DFT-LDA run on Cd1 S1 Se2 Zn2 [#9] (remark: doubtful: it includes the strain energy of another functional's geometry) finished: mixing enthalpy with respect to Cc CdZn2Se3 and Cc CdZn2S3 = 1.607 meV/atom